Simulation summary

pristine W(110), reaction C7H18NO2Si* → C3H8N* + C4H10O2Si* at a full inhibitor layer of (3-aminopropyl)triethoxysilane (bound by APTES → SiC7H18NO2* + C2H5O*; 1.3 per nm²), surface cell area 1.48 nm² by transition-state theory on rev-vdW-DF2//r2SCAN+rVV10 (remark: r2SCAN+rVV10 missed its lab check on layers' densities and losses; faster ways of decomposing weren't searched; the product can fall back, so it assumes a further step that takes 1 s; the products may lie far above their lowest places; with estimated vibrations) → log10 of the net rate per site in s⁻¹, ignoring competing reactions (150 °C) -0.6, log10 of the net rate per site in s⁻¹, ignoring competing reactions (250 °C) -0.6, log10 of the net rate per site in s⁻¹, ignoring competing reactions (350 °C) -0.5, log10 of the net rate per site in s⁻¹, ignoring competing reactions (450 °C) -0.5
amorphous HfO2 surface bearing 6.7 OH groups per nm², reaction HfCl4 → HfCl3* + Cl* at a full inhibitor layer of isopropanol (bound by iPrOH + OH* → C3H7O* + H2O; 5.0 per nm²), 10 Pa gas pressure, 1.19 nm² cell by transition-state theory on HSE06-D3(BJ)//r2SCAN+rVV10 (remark: not checked against measurements; from a constrained structure, not a true saddle; includes a rearrangement of the surface; one patch of a glass that a learned potential made; other bonds change too; the product can fall back, so it assumes a further step that takes 1 s; with estimated vibrations) → log10 of the net rate per site in s⁻¹, ignoring competing reactions (150 °C) -10.4, log10 of the net rate per site in s⁻¹, ignoring competing reactions (250 °C) -8.7, log10 of the net rate per site in s⁻¹, ignoring competing reactions (350 °C) -7.7
bare TiN(100), reaction Ru(tmm)(CO)3 → Ru(tmm)(CO)2* + CO* (Ru(tmm)(CO)3 = tricarbonyl(trimethylenemethane)ruthenium) at a full inhibitor layer of isopropanol (bound by iPrOH → C3H7O* + ½ H2; 5.0 per nm²), 1.78 nm² cell, gas at 10 Pa by transition-state theory on optB88-vdW//r2SCAN+rVV10 (remark: not checked against measurements; the product can fall back, so it assumes a further step that takes 1 s; with estimated vibrations) → log10 of the net rate per site in s⁻¹, ignoring competing reactions (150 °C) -22.7, log10 of the net rate per site in s⁻¹, ignoring competing reactions (250 °C) -19.2, log10 of the net rate per site in s⁻¹, ignoring competing reactions (350 °C) -18.1
methyl-terminated amorphous SiO2 with residual OH (2.8 Si-CH3 and 1.4 OH per nm²), a model of SiOCH, reaction CoCp(CO)2 → Co(C5H5)(CO)* + CO (CoCp(CO)2 = dicarbonyl(cyclopentadienyl)cobalt) at a full inhibitor layer of acetic acid (bound by AcOH + OH* → C2H3O2* + H2O; 0.7 per nm²), 10 Pa gas pressure, 1.45 nm² cell by transition-state theory on ωB97M-V//r2SCAN+rVV10 (remark: not checked against measurements; its electronic state is in doubt; one patch of a glass that a learned potential made; the slab may have a lower form; with estimated vibrations) → log10 of the net rate per site in s⁻¹, ignoring competing reactions (150 °C) -11.4, log10 of the net rate per site in s⁻¹, ignoring competing reactions (250 °C) -9.3, log10 of the net rate per site in s⁻¹, ignoring competing reactions (350 °C) -7.9
pristine Cu(111), reaction C4H11O3Si* + H2 → Si(nBu)(OH)3 + H* at a full inhibitor layer of butyltrihydroxysilane (bound by Si(nBu)(OH)3 → SiC4H11O3* + ½ H2; 5.4 per nm²), 10 Pa gas pressure, 1.48 nm² cell by transition-state theory on r2SCAN+rVV10 (remark: this method missed its lab check on layers' densities and losses; may be too slow, as its settled product isn't used; other bonds change too; the reference surface relaxed to a lower form; the saddle may be that of another motion; the top comes before the co-reactant splits) → log10 of the net rate per site in s⁻¹, ignoring competing reactions (150 °C) -12.4, log10 of the net rate per site in s⁻¹, ignoring competing reactions (250 °C) -9.2, log10 of the net rate per site in s⁻¹, ignoring competing reactions (350 °C) -7.3, log10 of the net rate per site in s⁻¹, ignoring competing reactions (450 °C) -5.9
bare Ru(0001), reaction Ru(EtCp)2 → C14H17Ru* + H* (by C-H scission; Ru(EtCp)2 = bis(ethylcyclopentadienyl)ruthenium) at a full inhibitor layer of p-toluidine (bound by toluidine → C7H8N* + ½ H2; 1.9 per nm²), 1.57 nm² cell, gas at 10 Pa by transition-state theory on rev-vdW-DF2//r2SCAN+rVV10 (remark: not checked against measurements; assumes that the H is carried off; with estimated vibrations) → log10 of the net rate per site in s⁻¹, ignoring competing reactions (150 °C) -10.9, log10 of the net rate per site in s⁻¹, ignoring competing reactions (250 °C) -9.2, log10 of the net rate per site in s⁻¹, ignoring competing reactions (350 °C) -7.9